Computed values

## gas-phase reaction IrHF5 → IrF4 + HF
ωB97M-V//PBE0-D3(BJ) in PySCF results
remark: not checked against measurements
ΔH_rxn at 298 K: -217.5 kJ mol⁻¹

## gas-phase reaction Al(acac)(CH3)2 → Al(CH3C(O)CHC(CH2)O)(CH3) + CH4, acac: acetylacetonate
r2SCAN+rVV10//PBE0-D3(BJ) results
remark: the same calculation in ωB97M-V missed its lab check
ΔrH(298 K): 105.0 kJ mol⁻¹